r²SCAN+rVV10 predicts that tetrakis(dimethylamido)zirconium adsorbed on a full inhibitor layer of aniline (bound by aniline → C6H6N* + ½ H2; 2.0 per nm²), less one molecule per cell, on clean W(110) (1.48 nm² of surface per supercell) has a shortest distance from the molecule's Zr to the surface's W of 3.09 Å, a shortest distance from the molecule's N to the surface's W of 2.19 Å, a height of the precursor's Zr above the undisturbed layer's top heavy atom of 0.4 Å and a net Bader charge of the adsorbed molecule of -0.22 e.